formula	symmetry	system	theory	remark	result
Ta4Cr	I4/m	(100) surface, 7.2 Å film	r²SCAN	-	E_vac − EF 4.00 eV
AlN2Sc	P3m1, #156	Ge_Al defect (site 1 of 2), sublattice concentration 1/8	r²SCAN+rVV10	doubtful	total magnetization of the cell 0.000 μ_B; maximum spin magnetic moment on a single atom 0.000 μ_B
BPd3	Pnma, #62	Au_Pd defect (14-fold site), sublattice concentration 1/24	PET-OMat-S (machine-learned potential)	-	ΔE_sub 0.52 eV
Cd2ORb2Se2	C2/m, #12	(010) surface plane, 8.5 Å thick layer	HSE	-	ionization potential (IP) 4.98 eV
MgOs2Ta	P4/mmm, #123	-	HSE	-	cell volume per atom 15.3 A^3/atom
Ga3Hf4SiTa4	P2, #3	-	PET-OMat-S (machine-learned potential)	-	formation energy from the elements -0.38 eV/atom
Hg2Se4TeZn3	R3m, #160	-	MACE-MPA-0+D3(BJ) (machine-learned potential)	without LO-TO splitting	top zone-centre optical mode 219 cm-1
Ag2CdSiS3Te	Cm	(010) surface, 3.9 Å film	optB88-vdW	doubtful: it includes the strain energy of another functional's geometry	γ_surf 0.53 J/m²
S6Sc5	C2/m, #12	(010) surface plane, 10.9 Å thick layer	r²SCAN	-	theoretical VBM–CBM gap 0.00 eV
AgAuCu2F12	C2, #5	-	GGA-PBEsol	-	cell volume per atom 12.3 A^3/atom
γ-O5Ti3	-	Be_O defect (site 1 of 3), sublattice concentration 1/20	BEEF-vdW	doubtful: it includes the strain energy of another functional's geometry	ΔE_sub 5.92 eV
ClNTh	P4/nmm, #129	(101) surface plane, 10.5 Å thick layer	HSE	-	ionization potential (IP) 5.64 eV
Ge3Pt2W	Pmc21, #26	(110) surface plane, 10.1 Å thick layer	HSE12s	-	E_vac − EF 4.77 eV
AuCaSb	P63mc, #186	(11-20) surface plane, 9.3 Å thick layer	HSE	-	EA 3.24 eV
Mg3Au2Zn4	C2/m	Hg substituting for Zn (next to 2 Au, 6 Mg and 2 Zn), 1 in 16	GGA-PBEsol	-	N(E) within ~0.4 eV of EF 0.301 states/eV per atom
rutile GeO2	P42/mnm, #136	Ru_Ge defect, sublattice concentration 1/16	LDA	doubtful: it includes the strain energy of another functional's geometry	ΔE_sub 2.52 eV